| formula | system | theory | remark | result |
|---|---|---|---|---|
| Mo diffusion along the (21-31) twin boundary in hcp Ru | - | r2SCAN meta-GGA | this method missed its lab check | activation energy for migration of the Mo–vacancy pair on Ru sites along [-12-1-3] 1.94 eV; migration barrier of the pair of substitutional Mo and a vacancy on Ru sites (in the plane, perpendicular to [-12-1-3]) 1.98 eV; migration activation energy E_m of interstitial(cy) Mo parallel to [-12-1-3] 1.34 eV; migration barrier of the Mo interstitial or interstitialcy (in the plane, perpendicular to [-12-1-3]) 1.77 eV |
| perovskite SrTiO3 with 4 Sr replaced by Ca and 4 Ti by Zr in a supercell of 8 formula units | one quasi-random cell, stress-free, space group P1 | r²SCAN+rVV10 | not checked against measurements | mean bond distance around Zr 2.080 Å; minimum first-shell bond length R_min of Zr 2.045 Å; effective coordination number of Zr 6; maximum displacement d_max of Zr from its ideal site 0.06 Å; maximum displacement d_max of O from its ideal site 0.73 Å |